Calculated properties

1. Hf2Ta3Bi4 intermetallic (Cm): r2SCAN meta-GGA average distance from the Bi site to the atoms in its nearest-neighbour shell 3.116 angstrom
2. CdBiAsO5 (P-1), +3% (001) biaxial strain: DFT-LDA (remark: doubtful) reciprocal of the direction-averaged inverse hole effective mass 3.944 m0
3. Cs3SbO4 (Imm2): HSE06 hybrid DFT (remark: doubtful: two programs disagree under PBEsol) average distance from the Sb site to its 4 nearest neighbors 1.886 angstrom
4. magnesium zirconium copper germanide (Mg2ZrCu4Ge) (P4/mmm): DFT (PBEsol) formation energy from the elements -0.06 eV per atom
5. tungsten arsenide (WAs) (I4_1md), in the TaAs lattice: TPSS calculated energy band gap 0.00 eV
6. wurtzite InAs (P6_3mc): PET-OMat-S (machine-learned potential) formation energy from the elements -0.23 eV per atom [experimental value: InAs (ZnS type, F-43m): formation enthalpy -57.7 kJ/mol (298 K)]
7. Nb4ZnAlC2 (P-6m2): BLYP calculated energy band gap 0.00 eV
8. MgHg2Hf3Ti3Ag3 (Cmm2), ε = +1% along [010], all other strain components zero: optPBE-vdW density of electronic states g(E) within roughly 0.4 eV on either side of the Fermi level 0.673 states/eV per atom
9. Hf2SnS6 (P-3m1): rev-vdW-DF2 formation energy from the elements -1.32 eV per atom
10. titanium molybdenum arsenide (TiMoAs2) (Pmc2_1), uniaxial strain ∥ [001]: +1%: r2SCAN meta-GGA longest Ti–neighbour distance in the first coordination sphere 2.945 angstrom, average lateral strain -0.305 %
11. Mg3Y2Co2 intermetallic (Cmmm), shear strain of +1.2% between the [100] and [010] directions: r2SCAN meta-GGA density of electronic states g(E) within roughly 0.2 eV on either side of the Fermi level 0.663 states/eV per atom, energy relative to the unstrained structure 0.283 meV per atom, σ_shear 0.352 GPa
12. Ni3CdAl2 (P4/mmm): r2SCAN meta-GGA mean atomic volume 12.7 Å3/atom
13. KVTe2O8 (C2/m): SevenNet-l3i5 (machine-learned potential) B0 20 GPa
14. Fe3Pt2 intermetallic (P-3m1): mBEEF density of electronic states g(E) within roughly 0.2 eV on either side of the Fermi level 0.698 states/eV per atom, spin polarization around the Fermi energy -59.44 %, largest local magnetic moment (spin contribution) 3.289 Bohr magnetons
15. KRb2Ag3O6 (C2/m), C2/m order with 67% unlike pairs: vdW-DF-cx reciprocal of the direction-averaged inverse hole effective mass 1.653 m0
16. ordered In0.75Ga0.25N (Pm-3m): r2SCAN meta-GGA density ρ 8.137 g/cm^3, average nearest-neighbor distance 2.289 angstrom, cell length a 4.578 angstrom, average distance from the Ga site to its 6 nearest neighbors 2.289 angstrom
17. BiTlSeTe (P-6m2): HSE06 hybrid DFT calculated energy band gap 1.03 eV
18. tin hafnium fluoride (Sn2HfF8) (C2/m), +0.75% (001) biaxial strain: rev-vdW-DF2 cell length a 10.30 angstrom, unit-cell edge length b 7.679 angstrom, lattice constant c 5.010 angstrom, density ρ 5.016 g/cm^3, average nearest-neighbor distance 2.071 angstrom, shortest Hf nearest-neighbour distance 1.995 angstrom
19. Ti3Au2In intermetallic (P4/mmm), under 16 GPa pressure: DFT (PBEsol) mean atomic volume 15.5 Å3/atom
20. hafnium sulfide (Hf2S3) (C2/m): SevenNet-0 (machine-learned potential) mean atomic volume 19.8 Å3/atom
21. Mg2BeCd3Se6 (P3m1): DFT-LDA me* 0.11 m0
22. tetragonal CaTiO3 (I4/mcm), uniaxial strain ∥ [100]: +2.4%: DFT (PBEsol) calculated energy band gap 2.27 eV [experimental value: unstrained CaTiO3 (orthorhombic, Pnma): band gap 3.6 eV]
23. ordered BaMg0.5Cd0.5As2 (I-4m2): PET-MAD-S 1.6 (machine-learned potential) mean atomic volume 27.0 Å3/atom
24. BeZnTe2 (Pm), Pm order with 58% unlike pairs: DFT (PBEsol) (remark: doubtful) me* 0.38 m0